- perovskite BiSrO3: r²SCAN D_calc 7.38 g/cm³, formation energy ΔEcp relative to the most competing phases -4 meV/atom, cohesive energy 4.49 eV per atom
- In6S7 in No. 11: r²SCAN+rVV10 D_calc 5.09 g/cm³, formation energy ΔEcp relative to the most competing phases 13 meV/atom, cohesive energy 3.60 eV per atom
- Mg3WO6 in R-3: r²SCAN D_calc 5.38 g/cm³, formation energy ΔEcp relative to the most competing phases 33 meV/atom, cohesive energy 5.76 eV per atom
- zinc-blende AlP in F-43m: r²SCAN D_calc 2.34 g/cm³, formation energy ΔEcp relative to the most competing phases -587 meV/atom, cohesive energy 4.23 eV per atom [observed: density 2.4 g/cm³ (cubic, 300 K), cohesive energy 4.26 eV per atom]
- HgAgY2 in No. 225: r²SCAN D_calc 8.20 g/cm³, formation energy ΔEcp relative to the most competing phases -1 meV/atom, cohesive energy 3.36 eV per atom, density of states at the Fermi level 0.75 per eV per atom
- K2InSb in Cmcm: r²SCAN D_calc 3.60 g/cm³, formation energy ΔEcp relative to the most competing phases 179 meV/atom, cohesive energy 2.01 eV per atom, density of states at the Fermi level 0.76 per eV per atom
- Sc8C2N3 in No. 12: r²SCAN D_calc 3.61 g/cm³, formation energy ΔEcp relative to the most competing phases 23 meV/atom, cohesive energy 6.01 eV per atom, density of states at the Fermi level 0.31 per eV per atom
- SbTe5 in No. 10: rev-vdW-DF2 D_calc 6.47 g/cm³, formation energy ΔEcp relative to the most competing phases 69 meV/atom, density of states at the Fermi level 0.37 per eV per atom